First-principles data

Within r²SCAN + SOC, YCoGa intermetallic (C2/m) is found to have an orbital moment μL of Y for b-axis magnetisation of -0.002 μ_B, an orbital magnetic moment of yttrium with spins along [0.44 0 1] of 0.003 μ_B and an orbital magnetic moment of cobalt with spins along [0.44 0 1] of 0.064 μ_B. Zr3Fe (C2/m) was studied in r²SCAN + SOC, where its orbital magnetic moment of iron with spins along [0.43 0 1] equals 0.035 μ_B and its orbital moment μL of Fe for b-axis magnetisation equals 0.030 μ_B. HfFePt2 intermetallic (I4/mmm) was studied in r²SCAN + SOC, where its Pt orbital magnetic moment (spin quantization axis along c) equals 0.028 μ_B, its μ_orb of Hf (spins ∥ a) equals -0.017 μ_B and its μ_orb of Fe (spins ∥ a) equals 0.046 μ_B. Within r²SCAN + SOC, ScMn2BC (Cmcm) is found to have a μ_orb of Sc (spins ∥ a) of -0.001 μ_B, a μ_orb of Mn (spins ∥ a) of 0.003 μ_B, an orbital moment μL of Sc for b-axis magnetisation of -0.002 μ_B and an orbital moment μL of Mn for b-axis magnetisation of 0.010 μ_B. Within r²SCAN + SOC, Hf2Co3Ni4 (Fmmm) is found to have a μ_orb of Hf (spins ∥ a) of -0.018 μ_B. Within r²SCAN + SOC, Zr2Cr3Ir intermetallic (Cmcm) is found to have a Zr orbital magnetic moment (spin quantization axis along c) of -0.017 μ_B, an Ir orbital magnetic moment (spin quantization axis along c) of 0.005 μ_B, an orbital moment μL of Zr for b-axis magnetisation of 0.002 μ_B and an orbital moment μL of Ir for b-axis magnetisation of -0.020 μ_B. Within r²SCAN + SOC, FeRh2 intermetallic (I4_1/amd) is found to have a Fe orbital magnetic moment (spin quantization axis along c) of 0.062 μ_B and a μ_orb of Fe (spins ∥ a) of 0.063 μ_B. Within r²SCAN + SOC, CoNiGe2 (Pmc21) is found to have an orbital moment μL of Co for b-axis magnetisation of 0.029 μ_B and a μ_orb of Co (spins ∥ a) of 0.022 μ_B. MnRhZn intermetallic (Cm) was studied in r²SCAN + SOC, where its orbital magnetic moment of manganese with spins along [1 0 0.88] equals 0.017 μ_B, its orbital magnetic moment of rhodium with spins along [1 0 0.88] equals 0.011 μ_B and its orbital moment μL of Mn for b-axis magnetisation equals 0.020 μ_B. Ni2RhPt intermetallic (P4/mmm) was studied in r²SCAN + SOC, where its Rh orbital magnetic moment (spin quantization axis along c) equals 0.076 μ_B, its Pt orbital magnetic moment (spin quantization axis along c) equals 0.080 μ_B, its μ_orb of Ni (spins ∥ a) equals 0.041 μ_B and its μ_orb of Rh (spins ∥ a) equals 0.081 μ_B. Fe2Pd8Cu intermetallic (C2/m) was studied in r²SCAN + SOC, where its orbital moment μL of Fe for b-axis magnetisation equals 0.058 μ_B, its orbital moment μL of Cu for b-axis magnetisation equals 0.002 μ_B, its orbital magnetic moment of iron with spins along [0.82 0 1] equals 0.061 μ_B and its orbital magnetic moment of copper with spins along [0.82 0 1] equals 0.003 μ_B. Within r²SCAN + SOC, V3MnFe2 (P4/mmm) is found to have a Mn orbital magnetic moment (spin quantization axis along c) of 0.011 μ_B, a Fe orbital magnetic moment (spin quantization axis along c) of 0.043 μ_B, a μ_orb of Mn (spins ∥ a) of 0.011 μ_B and a μ_orb of Fe (spins ∥ a) of 0.043 μ_B. NbFe2Pd6 intermetallic (C2/m) was studied in r²SCAN + SOC, where its orbital magnetic moment of niobium with spins along [1 0 0.44] equals -0.005 μ_B, its orbital magnetic moment of iron with spins along [1 0 0.44] equals 0.064 μ_B and its orbital moment μL of Fe for b-axis magnetisation equals 0.061 μ_B. the potassium titanium sulfide KTiS2 (R-3m) was studied in r²SCAN + SOC, where its μ_orb of Ti (spins ∥ a) equals -0.019 μ_B. Within r²SCAN + SOC, YRu3Ga2 intermetallic (P6/mmm) is found to have an Y orbital magnetic moment (spin quantization axis along c) of -0.010 μ_B, a Ru orbital magnetic moment (spin quantization axis along c) of 0.069 μ_B, a Ga orbital magnetic moment (spin quantization axis along c) of -0.001 μ_B, a μ_orb of Y (spins ∥ a) of -0.015 μ_B, a μ_orb of Ru (spins ∥ a) of 0.061 μ_B and a μ_orb of Ga (spins ∥ a) of -0.004 μ_B. the rubidium manganese tin chloride Rb2MnSnCl6 (Fm-3m) was studied in r²SCAN + SOC, where its Mn orbital moment for magnetization along [1 1 −1] equals 0.006 μ_B and its Mn orbital moment for magnetization along [1 −1 0] equals 0.006 μ_B.